First-principles data

AlYZn<sub>3</sub> (I4mm); DFT-r2SCAN; colour CIELAB (L*) 75; colour CIELAB (a*) -1; colour CIELAB (b*) -2; colour CIELAB (C*) 2
In<sub>2</sub>La<sub>8</sub>Ru (C2/m); DFT-r2SCAN; colour CIELAB (L*) 82; colour CIELAB (a*) -1; colour CIELAB (b*) -1; colour CIELAB (C*) 1